Computed values

amorphous InGaZnO4, H atom (neighbours Ga at 1.55 Å (which has 3 O); nearest O at 2.72 and 2.81 Å) at interstitial H (charge -1; as H on metal; nearest metals Ga at 1.6 Å, Zn at 2.9 Å, Ga at 3.2 Å, In at 3.2 Å and Ga at 3.3 Å) by LAK on r²SCAN geometries (remark: such values missed their lab check, which had only other elements; a learned potential made the glass; usually not the lowest form at this charge) -> ²H quadrupolar coupling constant (C_Q) 0.080 MHz, asymmetry ηQ of the quadrupole coupling tensor 0.04